{"compound": "amorphous Ga-Zn-O with Ga:Zn = 5:1", "system": "H atom (neighbours Ga at 1.62 Å (which has 3 O), Ga at 1.95 Å (3 O); nearest O at 2.70 and 2.72 Å) at an O vacancy holding one H (charge 0; as H on metal; the missing O was bonded to 3 Ga; nearest metals Ga at 1.7 Å, Ga at 2.2 Å, Ga at 2.3 Å, Zn at 3.2 Å and Ga at 3.5 Å)", "method": "r²SCAN", "remark": "a learned potential made the glass; this form is never the stable one in HSE06", "l = 0 component of the spin population in the atom's PAW augmentation sphere [electrons]": 0.010}
{"compound": "the reaction CO2* → CO* + O* on Ru/Si-terminated CsCl-type RuSi(110)", "method": "optB88-vdW//rev-vdW-DF2", "remark": "the same calculation in rev-vdW-DF2 missed its lab check", "energy barrier for the surface reaction from the adsorbed initial state [eV]": 0.31, "apparent activation energy relative to the gas-phase reactant [eV]": 0.09}